Calculated properties

compound & space group & method & remark & result \\
\hline
monoclinic InY3BaSi2 & P2_1/c, #14 & DFT (r2SCAN) & - & magnetic moment 0.09 μB/atom \\
hexagonal NbTi3P5 & P-62m, #189 & r2SCAN+rVV10 & - & density 4.59 g/cm³; energy above competing phases 323 meV/atom; cohesive energy 5.19 eV/atom; states at Fermi level 0.38 per eV per atom \\
RuSbTe4 & Pm & r2SCAN+rVV10 & - & density 7.15 g/cm³; energy above competing phases 53 meV/atom; cohesive energy 3.46 eV/atom; states at Fermi level 0.10 per eV per atom \\
monoclinic Ta2Ag2Se5 & P2_1/m, #11 & r2SCAN+rVV10 & the magnetic order is undecided & largest atomic moment 0.24 μB; magnetisation 0.03 T; size of the spin polarisation at Fermi level 4 %; lead of parallel spins over the best other order 0.0 meV per magnetic atom \\